Computed values

Compound; Symmetry; System; Method; Remark; Result; measured
SrFeCr₂O₈; P-3m1, trigonal; +2% uniaxial strain along [11-20]; HSE06; -; theoretical bandgap energy 0.00 eV; -
Pt3S4; R-3m; at 1 GPa; r2SCAN; -; "a-axis lattice constant 3.583 Å; lattice constant c 34.12 Å; crystal density 9.369 g/cm3; average distance from each atom to its closest neighbor 2.347 Å; average of the 3 shortest interatomic distances from the S site 2.353 Å"; -
Rb2VBr5; I4mm; -1.6% uniaxial strain along [001]; SevenNet-l3i5 (machine-learned potential); -; atomic volume 38.1 Å³ per atom; -
NaMgAsO4; I-4; -; RPA@r2SCAN; doubtful: it includes the strain energy of another functional's geometry; ΔE_f -2.19 eV per atom; -
HfGeO₄; I4₁/a, tetragonal; -; HSE06; -; "strong-absorption onset (α = 10 μm⁻¹) 6.584 eV; spectral reflectance at 589 nm 10.97 %; refractive index n (λ = 589 nm) 1.990; optical constant k at λ = 589 nm 0.000; refractive index n (λ = 193 nm) 2.534; optical constant k at λ = 193 nm 0.038"; -
Pt₄Pd₅; I4/mmm, tetragonal; -; PBEsol; -; atomic volume 14.9 Å³ per atom; -
PbSnS₂; Amm2, orthorhombic; -; rVV10; -; ΔE_f -0.63 eV per atom; -
Sn₃S₂Se₂Te₂; P3m1, trigonal; -; HSE12; -; density of states N(E) averaged over approximately E_F ± 0.2 eV 0.095 states/eV per atom; -
Ni₃Pt₂Ag; Cm, monoclinic; on the lattice of Ru3Pt2Ag; PBEsol; -; "average distance from each atom to its closest neighbor 2.622 Å; average of the 12 shortest interatomic distances from the Ni site 2.708 Å"; -
Hg₃CdS₂Se₂; Cmm2, orthorhombic; -; PET-MAD-S 1.6 (machine-learned potential); -; B_0 50 GPa; -
C2Cl4N3As; Cmcm; -; LDA; -; electron effective mass 1.29 m_0; -
Rb₂LaYO₄; P2/m, monoclinic; -; SevenNet-0+D3(BJ) (machine-learned potential); -; atomic volume 18.3 Å³ per atom; -
BCl₃; P6₃/m, hexagonal; at 8 GPa; HSE06+BSE; -; "lowest direct exciton binding energy 1.658 eV; refractive index at λ = 589 nm from the Bethe–Salpeter equation 1.985"; -
SnMgSSe; -; sheet, +2.25% biaxial strain in its plane; vdW-DF-cx; doubtful; ionization potential 5.86 eV; -
SrMnAs; P4/nmm; at 4.5 GPa; LDA; -; net spin moment 0.60 μ_B/atom; -
Cu5Co3Ni6; Cm; -; EAM (force field); -; atomic volume 11.4 Å³ per atom; -
Co₂B; I4/mcm, tetragonal; +1.2% biaxial strain in the (001) plane; LDA; -; theoretical bandgap energy 0.00 eV; unstrained Co2B (I4/mcm): band gap 0 eV (a metal, no gap)
L12 FePd₃; Pm-3m, cubic; at 2.5 GPa; r2SCAN+SOC; -; net spin moment 1.10 μ_B/atom; FePd3 (Cu3Au type, Pm-3m) at ambient pressure: saturation moment per atom 1.06 μB (300 K)
SrMg₂Sb₂O₈; P-3, trigonal; -; HSE06; -; atomic volume 17.4 Å³ per atom; -
BaSe2S; P-421m; -; HSE06; -; "a-axis lattice constant 7.177 Å; lattice constant c 4.352 Å; crystal density 4.850 g/cm3; average distance from each atom to its closest neighbor 2.501 Å"; -
Pb₄CdS₃Se₂; R3m, rhombohedral; -; HSE06; -; theoretical bandgap energy 1.00 eV; -
C₂H₈NO₂P; P2₁/c, monoclinic; -; LDA; -; electron effective mass 0.82 m_0; -
K₂NaNF₆; Fm-3m, cubic; -; SevenNet-0 (machine-learned potential); -; "Hill shear modulus 28.17 GPa; E_Hill 71.61 GPa; second-order elastic constant C11 100.3 GPa; second-order elastic constant C12 27.92 GPa; second-order elastic constant C44 23.80 GPa; Poisson's ratio (Voigt–Reuss–Hill average) 0.271"; -
ZnSnO₃; R32, rhombohedral; on the lattice of ZnPbO3; PBEsol; -; B_0 111 GPa; -